Calculated properties

MnFe2HfO6 (R3); r2SCAN+U; maximum local magnetic moment: 4.16 μB; magnetization: 0.53 T; ferromagnetic stabilization energy relative to the lowest competing magnetic order: -158.1 meV per magnetic atom